First-principles data

a Si dangling bond (backed by two Si and one O) with added F near the interface of Al-doped HfO2/SiO2 on Si(001), 0.6 Å into the Si from interface 1, the upper (001) face of Si against SiO2 | HSE06 hybrid DFT (remark: one site in one model; the site was built around H, so may be tight; a lower structure may be missing; not checked against measurements) | binding energy Eb (> 0 if bound) with respect to the F interstitial 6.6 Å deep in Si, for EF at the Si VBM: 2.70 eV | binding energy relative to interstitial F at a depth of 6.6 Å in the Si (positive if bound) with the Fermi level at Si midgap: 3.56 eV | binding energy with respect to the fluorine interstitial 6.6 Å deep in the silicon (positive when bound) for a Fermi level at the silicon conduction band edge: 3.51 eV